V12Ir3Rh (Fm-3) | mBEEF (remark: doubtful: it includes the strain energy of another functional's geometry) | ΔE_mix vs. Pm3̄n V₃Ir and Pm3̄n V₃Rh: -0.105 meV/atom